Simulation summary

Q: What does rev-vdW-DF2//r²SCAN+rVV10 give for the reaction O(surface) + Cl2(g) → 2 Cl(surface) + 1/2 O2(g) on initially bare RuO<sub>2</sub>(110) with 3.4 O per nm² removed and 2 Cl put in place of each (1.18 nm² cell) (remark: not checked against measurements; its electronic state is in doubt)?
A: The avg. reaction energy, zero to current coverage is -1.41 eV.

Q: What does r2SCAN give for the 13 O atoms (those within 4 Å of the defect) at interstitial H (charge -1; as H on metal; nearest metals Ga at 1.9 Å, In at 1.9 Å, Ga at 3.2 Å, Ga at 3.2 Å and Ga at 3.4 Å) in amorphous InGaZnO4 (remark: not checked against measurements; a learned potential made the glass; usually not the lowest form at this charge; includes a lasting rearrangement of the glass; without the cell's charged background, about 0.2 eV higher per unit of positive charge)?
A: The average initial-state O 1s core-level binding energy shift relative to the same atoms in the defect-free structure is -0.12 eV.

Task: estimate the r2SCAN result for an O atom (bonded to 1 Ti at 1.95 Å and 2 Hf at 2.13 to 2.17 Å; 1.6 Å from the defect's centre; 1.9 Å into the monoclinic HfO2(010) from the electrode's outer plane) at an O vacancy (2.1 Å into the monoclinic HfO2(010) from the electrode's outer plane) in a stack of metal-insulator-metal stack of monoclinic (010) HfO<sub>2</sub> with (001) TiN electrodes and an additional oxygen dose of 7.5 × 10¹⁴ atoms/cm² (remark: one small model of the interface; includes a wider rearrangement of the stack).
Answer: q<sub>Bader</sub>(O) in the ground state -1.32 e and occupancy gain of the atom carrying the core hole (states within about ±1 eV of E<sub>F</sub>) 0.00

Q: What does rev-vdW-DF2 give for MoO<sub>2</sub>Cl adsorbed on the Si-terminated Mo<sub>5</sub>Si<sub>3</sub>(110) surface (remark: this method missed its lab check)?
A: The binding energy to the surface (negative if bound) is -4.11 eV and the formation energy relative to Mo(s), HCl(g), H<sub>2</sub>O(g) and H<sub>2</sub>(g) is -2.33 eV.